formula, symmetry, method, remark, enthalpy of formation [eV atom⁻¹]
Ti4AlSiN2, P-6m2, PET-MAD-S 1.6 (machine-learned potential), -, -1.32
inverse spinel Cd2SnO4, Imma, HSE06, doubtful: it includes the strain energy of another functional's geometry, -1.37
Ga3AlAs2Sb2, Pmm2, r2SCAN, -, -0.33
ZrIn2Ga intermetallic, P4/mmm, LDA, doubtful: it includes the strain energy of another functional's geometry, -0.33
barium titanium oxide (Ba2Ti3O8), C2/m, LDA, doubtful: it includes the strain energy of another functional's geometry, -3.37
CaLaPd intermetallic, I4mm, WC, doubtful: it includes the strain energy of another functional's geometry, -0.44
GaAlBP3, P3m1, r2SCAN, -, -0.34
PtAu2Al intermetallic, I-4m2, vdW-DF-C09, -, -0.37
tetradymite-type Hf2PTe2, -, BEEF-vdW, -, -1.00
Nb4CP2N, P-3m1, r2SCAN+SOC, doubtful: it includes the strain energy of another functional's geometry, -0.96
Ca2AgIn, P4/mmm, PET-MAD-S 1.6 (machine-learned potential), -, -0.43
ZrPdSn intermetallic, P63mc, r2SCAN, -, -0.79